- CaAl2B2O7 (R32): N12 conduction-band effective mass 0.59 mₑ
- rhombohedral MgRh5 (R32, No. 155): r2SCAN+D3(BJ) calculated electronic band gap 0.0 eV
- CdI2-type hafnium(IV) sulfide, +1.5% equibiaxial strain in (0001): G0W0+BSE binding energy Eb of the lowest-energy direct exciton 0.262 eV, lowest dipole-allowed exciton energy 2.756 eV, refractive index at λ = 589 nm from the Bethe–Salpeter equation 3.124 [expt.: unstrained HfS2 (P-3m1): refractive index = 2.49]
- orthorhombic HfScPdAu3 (Imm2, No. 44): HSE06 DOS near EF (about ±0.4 eV) 0.265 states/eV per atom, mixing enthalpy with respect to P4mm Sc2PdAu3 and P4mm Hf2PdAu3 -24.14 meV atom⁻¹
- rhombohedral LaInTe2 (R3m, No. 160), +1% axial strain in the [11-20] direction: r²SCAN (remark: without LO-TO splitting) highest optical phonon frequency at Γ 132 cm⁻¹
- Zn3PdAg (C2/c), on the lattice of Ni3PdAg: PBEsol (remark: without LO-TO splitting) highest optical phonon frequency at Γ 291 cm⁻¹
- AuZnGa (P-62m): PET-OMat-S (machine-learned potential) wavenumber of the lowest-lying optical phonon at the Brillouin zone centre (negative if imaginary) 25.01 cm⁻¹
- cubic Mg2HgSn (Fm-3m, No. 225): vdW-DF2 average volume per atom 25 Å3/atom
- monoclinic Ag2ZnGeSe2Te2 (C2, No. 5): SevenNet-0 (machine-learned potential) average volume per atom 29 Å3/atom
- cubic FeSi (iron monosilicide) (Pm-3m, No. 221), -2% equibiaxial strain in (111): r²SCAN DOS near EF (about ±0.2 eV) 0.268 states/eV per atom, average Fermi velocity 1.367 10⁵ m/s, E_strain 11.79 meV atom⁻¹, ⟨σ∥⟩ (tension positive) -9.869 GPa
- monoclinic Ta10ZrV (C2/m, No. 12): PET-OMat-S (machine-learned potential) (remark: without LO-TO splitting) highest optical phonon frequency at Γ 183 cm⁻¹
- tetragonal ordered TiIn0.5Ga0.5 (P4/mmm, No. 123), constrained to the Ti2InAl lattice: PBEsol ρ0λ within the basal plane 8.542 10⁻¹⁶ Ω m², product of resistivity and electron mean free path along the c direction 39.49 10⁻¹⁶ Ω m²